Simulation summary

When ZnGaAsS [Pmn21] is calculated with HSE06, the calculated band gap is 1.9 eV.
When HgCd2O3 [R-3m] is calculated with an optimally tuned hybrid with spin-orbit coupling, the calculated band gap is 1.4 eV.
We ran HSE06 on calcium orthostannate [Pbam] and found that its calculated band gap is 4.5 eV. Experimentally, it has a band gap of 5.05 eV.
We ran HSE06 on barium disilicate [Cmce] and found that its calculated band gap is 6.0 eV.
When Pb3(BO3)2 [C2/m] is calculated with G0W0 with spin-orbit coupling, the calculated band gap is 4.4 eV.
We ran r2SCAN on Cu1 Pd5 Te8 [F-43m] and found that its calculated band gap is 0.0 eV.
When ilmenite-type MnSnO3 [R-3] is calculated with HSE06, the calculated band gap is 2.5 eV.
When Cd1 Ga2 O6 Sn1 [R3] is calculated with an optimally tuned hybrid with spin-orbit coupling, the calculated band gap is 3.7 eV.